compound; symmetry; method; result
orthorhombic TiCrLi2O4; Pnma, orthorhombic; r2SCAN+U; "magnetic moment at the Cr site 2.37 μ_B; magnetic moment at the Ti site -0.65 μ_B"
VMn3Co4; I4/mmm; r2SCAN meta-GGA; "magnetic moment at the V site -1.07 μ_B; magnetic moment at the Co site 1.48 μ_B"
tetragonal Am2ZnBaO5; I4/mcm, tetragonal; r2SCAN meta-GGA; magnetic moment at the Am site 5.35 μ_B
hexagonal CuNi3; P63/mmc, hexagonal; r2SCAN meta-GGA; magnetic moment at the Ni site 0.63 μ_B
triclinic C4H16Cl2CuN4O8; P-1, triclinic; r2SCAN+U+rVV10; magnetic moment at the Cu site 0.65 μ_B
C14H8CuF4N4O4; P-1; r2SCAN+rVV10; magnetic moment at the Cu site 0.66 μ_B
tetragonal GaPtNi2; P4/mmm, tetragonal; r2SCAN meta-GGA; "magnetic moment at the Ni site 0.51 μ_B; magnetic moment at the Pt site 0.11 μ_B"
tetragonal CeCaH5; I41md, tetragonal; r2SCAN meta-GGA; magnetic moment at the Ce site 0.87 μ_B
rhombohedral Mn2NaTe4; R-3m, rhombohedral; r2SCAN+rVV10; magnetic moment at the Mn site 3.95 μ_B
RbPuGe2Cl8; P-1; r2SCAN+rVV10; magnetic moment at the Pu site 4.69 μ_B
monoclinic Zr2CrNa3S6; C2/m, monoclinic; r2SCAN meta-GGA; "magnetic moment at the Cr site 3.30 μ_B; magnetic moment at the Zr site -0.17 μ_B"
cubic AgNa6Br8; Fm-3m, cubic; r2SCAN+rVV10; magnetic moment at the Ag site 0.29 μ_B